| Formula | Space group | System | Method | E_form [eV/atom] |
|---|---|---|---|---|
| La3Cr2N6 | I4/mmm | treated as non-magnetic | GGA-PBE | -1.0 |